Simulation summary

Crystal, Space group, Case, Method, Remark, Result
ZrTi3O8, Pm, "+2.4% uniaxial strain along [010], other dimensions held", DD-RSH-CAM, -, theoretical lowest direct bandgap 5.171 eV
Li2MnCl4, "I-4, tetragonal", -, DFT (PBEsol), without LO-TO splitting, highest-frequency Γ mode without LO–TO splitting 390 1/cm
Ta3V2Mo4, "P-3m1, trigonal", -, MACE-MPA-0 (machine-learned potential), -, isotropic shear modulus μ (Hill approximation) 73.75 GPa; aggregate Young's modulus Y (VRH) 202.2 GPa; single-crystal elastic constant C11 346.4 GPa; single-crystal elastic constant C12 193.1 GPa; single-crystal elastic constant C13 228.7 GPa; single-crystal elastic constant C33 356.4 GPa
Nb5W4, I4/mmm, -, DFT (PBEsol), -, cell volume per atom 16.6 Å³ per atom
TaVSi2As2, "P4mm, tetragonal", +2.4% biaxial strain in the (110) plane, HSE06 hybrid DFT, -, theoretical VBM–CBM gap 0.00 eV
Ba3As2Sb, "P-62m, hexagonal", -, DFT (PBEsol), -, "single-crystal elastic constant C44 18.78 GPa; Voigt-Reuss-Hill Poisson ratio ν_VRH 0.310; vL (polycrystal) 3.287 km s⁻¹; speed of sound (shear waves, polycrystal) 1.725 km s⁻¹; Debye temperature derived from elastic moduli 172.1 K"
Y2ZnSnO6, "C2/m, monoclinic", at 5 GPa, PET-OMat-S (machine-learned potential), -, cell volume per atom 12.4 Å³ per atom
phosphoric acid, "Cm, monoclinic", at 4 GPa, HSE06+D3, -, electron effective mass m* 0.49 m0
C16H12N2O8PtS4, "P-1, triclinic", -, r²SCAN+rVV10, doubtful, orientationally averaged effective hole mass (harmonic average) 8.892 m0
Zn2Hg2SSe3, "P3m1, trigonal", +1.6% biaxial strain in the (0001) plane, HSE06 hybrid DFT, -, theoretical VBM–CBM gap 0.81 eV
CoPd2PtSe6, "R-3, rhombohedral", -, HSE06 hybrid DFT, -, theoretical VBM–CBM gap 0.00 eV
Mg2ScMoO6, "C2/m, monoclinic", -, DFT (PBEsol), -, cell volume per atom 10.9 Å³ per atom